First-principles data

Pb4Se3S in Pm-3m, #221 by DFT-PBE (remark: doubtful: the cell and its end members may not have kept one structure) => energy of mixing from PbS and PbSe in the Fm-3m structure 9.107 meV/atom